{"formula": "bare Cu(111) slab", "case": "reaction Ru(chd)(CO)3 → Ru(CO)3* + chd* (Ru(chd)(CO)3 = tricarbonyl(1,3-cyclohexadiene)ruthenium) at a full inhibitor layer of butanethiol (bound by BuSH → C4H9S* + ½ H2; 6.1 per nm²), 1.48 nm² supercell, gas pressure 10 Pa", "xc": "transition-state theory on r2SCAN+rVV10", "remark": "not checked against measurements; a surface atom is drawn up, over an unknown barrier; from a constrained structure, not a true saddle; its electronic state is in doubt; the final products' energy is unknown; the top may be a constrained point on the way into the layer; with estimated vibrations", "log10(r_net / s⁻¹) per site at 150 °C, competing reactions neglected": -44.0, "log10(r_net / s⁻¹) per site at 250 °C, competing reactions neglected": -35.9, "log10(r_net / s⁻¹) per site at 350 °C, competing reactions neglected": -30.4}